- FeNa3O3 [P21/c, no. 14]: r2SCAN formation energy -1.67 eV per atom
- Ti3B4 [Immm, no. 71]: r2SCAN density 4.58 g/cm³, energy above competing phases -3 meV/atom, cohesive energy 6.54 eV/atom, states at Fermi level 0.30 per eV per atom [expt.: density 4.56 g/cm³ (orthorhombic, theoretical (X-ray) density)]
- NaNbS2 [P63/mmc]: r2SCAN energy to give off solid S 2.55 eV per S atom, mass that the first step gives off as S 26.7 %
- FeMn3Ge2 [Amm2, no. 38]: r2SCAN largest atomic moment 3.61 μB, magnetisation 0.00 T, size of the spin polarisation at Fermi level 0.00 %, lead of parallel spins over the best other order -30 meV per magnetic atom
- VO2(B): HSE06 (remark: the magnetic order is undecided) net magnetic moment 0.00 μB per atom
- CoNiAs4 [P2/m]: r2SCAN shear modulus 87 GPa, Young's modulus 213 GPa
- Ga4CdP4S [R3m, no. 160]: r2SCAN bulk modulus 81 GPa
- Cr2DySi2C [P4/mmm, no. 123]: r2SCAN (remark: 4f moments left out) largest atomic moment 1.35 μB, magnetisation 0.00 T, size of the spin polarisation at Fermi level 0.00 %, lead of parallel spins over the best other order -17 meV per magnetic atom
- BiRh2Li [Fm-3m, no. 225]: r²SCAN+rVV10 formation energy -0.29 eV per atom
- Al2Ga2Mn3 [C2/m, no. 12]: r2SCAN formation energy -0.23 eV per atom
- Nb2Cd2O7 [Fd-3m, no. 227]: HSE06 computed band gap 3.55 eV
- Sc3Te [Cmcm]: r2SCAN (remark: the magnetic order is undecided) largest atomic moment 0.20 μB, magnetisation 0.12 T, size of the spin polarisation at Fermi level 12 %, lead of parallel spins over the best other order 2 meV per magnetic atom
- Cu2B2Te3S [C2, no. 5]: HSE06 volume 19.6 Å³ per atom
- Sr2OI2 [Ibam]: HSE06 computed least direct gap 4.44 eV
- Ba2SrY2Cu2PtO10 [C2/m]: r²SCAN+U+rVV10 largest atomic moment 0.64 μB, magnetisation 0.00 T, lead of parallel spins over the best other order -3 meV per magnetic atom
- TiMg6O8 [Fm-3m, no. 225]: G0W0 from r²SCAN computed excess of the least direct gap over the band gap by G0W0, before the exciton 0.04 eV
- ZrPdSn [F-43m]: r²SCAN+rVV10 formation energy -0.87 eV per atom
- Mn3Pd12Cd [P4/mmm]: r2SCAN density 10.68 g/cm³, energy above competing phases 7 meV/atom, cohesive energy 4.09 eV/atom, states at Fermi level 0.82 per eV per atom
- La2Pt [P4/mmm]: r2SCAN (remark: the magnetic order is undecided) largest atomic moment 0.05 μB, magnetisation 0.02 T, size of the spin polarisation at Fermi level 12 %
- SnHgAg2Se2S2 [Pc, no. 7], (110) face: r²SCAN+rVV10 surface energy 0.30 J/m²
- Fe5Ir7 [Cmmm]: r2SCAN formation energy -0.06 eV per atom
- Na2Te2O7 [Imma, no. 74]: r2SCAN net magnetic moment 0.00 μB per atom
- Zn2As2O7 [C2/m, no. 12]: r2SCAN shear modulus 23 GPa, Young's modulus 66 GPa
- Co5FeGe3 [P63/mcm, no. 193]: r²SCAN with spin-orbit coupling in second variation orbital moment of the most magnetic atom in r2SCAN 0.034 μB